compound & case & theory & remark & highest-frequency Γ mode without LO–TO splitting [cm^-1] \\
\hline
tetragonal Bi2Pd & -1.2% (001) biaxial strain & PBE+D3(BJ) & without LO-TO splitting & 110 \\